Simulation summary

When the oxidative addition of the H3Si–NH2 bond to AlH is calculated with OrbMol (a learned potential, on PBE0 structures), the complex binding energy is 8.25 kJ/mol, the ΔE‡_ins is 52.30 kJ/mol and the ΔE_r is -151.28 kJ/mol.
When the insertion of CCl2 into H3Si-NH2 is calculated with OrbMol (a learned potential, on PBE0 structures), the complex binding energy is 43.19 kJ/mol and the ΔE_r is -220.10 kJ/mol.